First-principles data

With r2SCAN meta-GGA, we obtain for cubic Tl2TcBr6 (space group Fm-3m) a net magnetic moment μ of 0.00 μ_B/atom.

Calculations on monoclinic LiCaC2N (space group C2/m) (non-spin-polarized) with r2SCAN meta-GGA yield an average volume per atom of 12.4 Å³/atom.